| crystal | symmetry | case | functional | remark | result |
|---|---|---|---|---|---|
| MoTe2 (molybdenum ditelluride) | - | nanosheet, 2L, θ = 180°, Te-over-hollow registry | PBE | - | ionization energy 4.81 eV |
| Ba2AsPBr2 | #7 | superlattice with 2/2 periodicity | PBEsol | - | E_f -1.01 eV atom⁻¹ |
| MoTeSe | #160 | - | PBE+D3(BJ) | - | direction-averaged hole mass m_h (harmonic mean) 1.063 mₑ; G_Hill 37.29 GPa; Hill-averaged Young's modulus 90.84 GPa; elastic modulus C11 158.8 GPa; elastic modulus C12 37.06 GPa; elastic modulus C13 21.16 GPa |
| WSSe | - | nanosheet, bilayer, parallel stacking, S over Se | r2SCAN+D3(BJ)+SOC | doubtful | ionization energy 4.32 eV |